The recoil ejection of NH from the surface of β-Si3N4(0001) with 6.0 F and 6.0 NH per nm² (1.50 nm² cell, 0 K, initial velocity along the outward normal given to the whole NH unit, which is anchored by 2 N-Si bonds and whose N sits 1.32 Å below the top atom) was studied in r²SCAN molecular dynamics (remark: not checked against measurements), where its outward kinetic energy left to the NH once it has escaped (estimated after a recoil of 12.06 eV) equals 0.39 eV, its outward kinetic energy left to the NH once it has escaped (estimated after a recoil of 12.58 eV) equals 1.80 eV and its outward kinetic energy left to the NH once it has escaped (estimated after a recoil of 13.7 eV) equals 3.61 eV.